* CaHf3N4 in R-3m, (01-18) surface: r²SCAN+rVV10 surface energy σ 1.69 J m⁻²
* Bi2Ti2O7 in Ima2: G0W0 with spin-orbit coupling theoretical bandgap energy 3.74 eV; vs measured: Bi2Ti2O7 (Fd-3m): band gap 2.9 eV (powder)
* Ag15CuNbP15N32 in I-4: r²SCANh theoretical bandgap energy 2.71 eV
* PtZr2N2 in P-3m1: HSE theoretical bandgap energy 0.00 eV
* α-ThSi2-type LaSi2, compare: mixture: LDA against the same mixture relaxed again E(compound) − E(competing-phase mixture) in DFT-LDA -27 meV atom⁻¹
* Cd3ZnO4 in R-3m: r²SCAN+rVV10 modulus of rigidity 53 GPa, E 142 GPa
* CaAl2ThO6 in Pmma: HSE theoretical smallest direct gap 6.04 eV
* CuGeO3 in C2/m: r²SCAN+U+rVV10 modulus of rigidity 41 GPa, E 105 GPa